Calculations on orthorhombic Y4CBiSb (Cmcm) with r²SCAN+rVV10 yield a plasma energy of 2.86 eV, a r.m.s. Fermi speed of 3.37 ×10⁵ m/s, a ρλ of 22.4 ×10⁻¹⁶ Ω m², a minimum plasma frequency of 2.59 eV, a maximum Drude plasma frequency of 3.04 eV and a best-axis ρλ of 20.6 ×10⁻¹⁶ Ω m².
Calculations on monoclinic Sr2Pd6AuSb (C2/m) with r2SCAN meta-GGA yield a plasma energy of 3.20 eV, a r.m.s. Fermi speed of 4.91 ×10⁵ m/s, a ρλ of 24.5 ×10⁻¹⁶ Ω m², a minimum plasma frequency of 2.74 eV, a maximum Drude plasma frequency of 3.63 eV and a best-axis ρλ of 20.3 ×10⁻¹⁶ Ω m².
Calculations on monoclinic SrAg2MnBr8 (P2/m) with r²SCAN+U+rVV10 yield a plasma energy of 1.27 eV, a r.m.s. Fermi speed of 2.11 ×10⁵ m/s, a ρλ of 69.3 ×10⁻¹⁶ Ω m², a minimum plasma frequency of 0.54 eV, a maximum Drude plasma frequency of 1.96 eV and a best-axis ρλ of 31.4 ×10⁻¹⁶ Ω m².
With r2SCAN meta-GGA, we obtain for tetragonal La2Pd4GaSi3 (P-4m2) a plasma energy of 4.26 eV, a r.m.s. Fermi speed of 4.86 ×10⁵ m/s, a ρλ of 14.1 ×10⁻¹⁶ Ω m², a minimum plasma frequency of 2.80 eV, a maximum Drude plasma frequency of 4.82 eV and a best-axis ρλ of 11.0 ×10⁻¹⁶ Ω m².
With r2SCAN meta-GGA, we obtain for hexagonal HfTa2 (P63/mmc) a plasma energy of 3.15 eV, a r.m.s. Fermi speed of 2.12 ×10⁵ m/s, a ρλ of 11.4 ×10⁻¹⁶ Ω m², a minimum plasma frequency of 2.77 eV, a maximum Drude plasma frequency of 3.33 eV and a best-axis ρλ of 10.0 ×10⁻¹⁶ Ω m².
Calculations on tetragonal Ba2Ga7Ge (P-4m2) with r2SCAN meta-GGA yield a plasma energy of 5.02 eV, a r.m.s. Fermi speed of 9.35 ×10⁵ m/s, a ρλ of 19.4 ×10⁻¹⁶ Ω m², a minimum plasma frequency of 2.11 eV, a maximum Drude plasma frequency of 5.96 eV and a best-axis ρλ of 14.0 ×10⁻¹⁶ Ω m².
With r2SCAN meta-GGA, we obtain for orthorhombic Bi2HgNpO8 (Cmmm) a plasma energy of 1.98 eV, a r.m.s. Fermi speed of 3.99 ×10⁵ m/s, a ρλ of 50.1 ×10⁻¹⁶ Ω m², a minimum plasma frequency of 1.73 eV, a maximum Drude plasma frequency of 2.29 eV and a best-axis ρλ of 40.3 ×10⁻¹⁶ Ω m².
Calculations on tetragonal LaNiIrGe2 (I-4m2) with r2SCAN meta-GGA yield a plasma energy of 4.03 eV, a r.m.s. Fermi speed of 5.42 ×10⁵ m/s, a ρλ of 17.4 ×10⁻¹⁶ Ω m², a minimum plasma frequency of 3.38 eV, a maximum Drude plasma frequency of 5.08 eV and a best-axis ρλ of 11.4 ×10⁻¹⁶ Ω m².
With r²SCAN+rVV10, we obtain for tetragonal BaAuBi (I41md) a plasma energy of 1.20 eV, a r.m.s. Fermi speed of 3.94 ×10⁵ m/s, a ρλ of 160 ×10⁻¹⁶ Ω m², a minimum plasma frequency of 1.08 eV, a maximum Drude plasma frequency of 1.41 eV and a best-axis ρλ of 143 ×10⁻¹⁶ Ω m².
With r2SCAN meta-GGA, we obtain for orthorhombic Sc6Ir5Zn (Immm) a plasma energy of 3.41 eV, a r.m.s. Fermi speed of 4.47 ×10⁵ m/s, a ρλ of 20.4 ×10⁻¹⁶ Ω m², a minimum plasma frequency of 3.11 eV, a maximum Drude plasma frequency of 3.56 eV and a best-axis ρλ of 18.1 ×10⁻¹⁶ Ω m².
Calculations on tetragonal Fe2Pt9In (P4/mmm) with r2SCAN meta-GGA yield a plasma energy of 3.73 eV, a r.m.s. Fermi speed of 3.46 ×10⁵ m/s, a ρλ of 13.5 ×10⁻¹⁶ Ω m², a minimum plasma frequency of 3.03 eV, a maximum Drude plasma frequency of 4.03 eV and a best-axis ρλ of 11.4 ×10⁻¹⁶ Ω m².
With r2SCAN meta-GGA, we obtain for Y3Pd2Ag2 (Cmmm) a plasma energy of 4.15 eV, a r.m.s. Fermi speed of 4.83 ×10⁵ m/s, a ρλ of 14.9 ×10⁻¹⁶ Ω m², a minimum plasma frequency of 3.55 eV, a maximum Drude plasma frequency of 4.62 eV and a best-axis ρλ of 12.0 ×10⁻¹⁶ Ω m².